DFT results

| formula | case | method | remark | D(0 K) [eV] |
|---|---|---|---|---|
| gas-phase dissociation Hf(iPr)(NMe2)3⁻ → Hf(NMe2)3⁻ + iPr | - | ωB97M-V//ωB97X-D3(BJ) | not checked against measurements; the ion is at best metastable | 2.32 |
| the gas-phase dissociation Pt(MeCp)HMe2⁺ (rearranged) → Pt(MeCp)Me2⁺ + H | - | ωB97M-V//ωB97X-D3(BJ) | not checked against measurements | 2.52 |
| gas-phase dissociation TePhCl⁺ → TeCl + Ph⁺ | - | ωB97M-V//ωB97X-D3(BJ) | not checked against measurements | 2.82 |
| gas-phase dissociation TaO(OH)(OtBu)2⁺ → TaO(OtBu)2⁺ + OH | - | ωB97M-V//ωB97X-D3(BJ) | not checked against measurements | 3.25 |
| gas-phase dissociation Ga(OH)(Me-amd)2⁺ → Ga(OH)(Me-amd)⁺ + Me-amd | Me-amd: N,N'-dimethylacetamidinato | ωB97M-V//ωB97X-D3(BJ) | not checked against measurements | 2.42 |
| the gas-phase dissociation SH(NMe2)⁺ → SH + NMe2⁺ (rearranged) | - | ωB97M-V//ωB97X-D3(BJ) | not checked against measurements | 0.52 |
| gas-phase dissociation Zr(NH2)2(NMe2)2⁺ → Zr(NH2)2(NMe2) + NMe2⁺ (rearranged) | - | ωB97M-V//ωB97X-D3(BJ) | not checked against measurements | 2.52 |